TS2 (In(OH)₂(H₂O)-OIn(OH)₂(H₂O) + H₂SO₄, In–O cleavage, In₂O₃ cluster model, aq.), 3 further explicit waters, etchant at 1 mol/L, its parts already together, a path on which the metal first binds the new group; at this point: In-O breaks by B3LYP-D4/C-PCM -> In–O distance to the leaving group 2.761 Å, magnitude of the imaginary frequency ν‡ 102 1/cm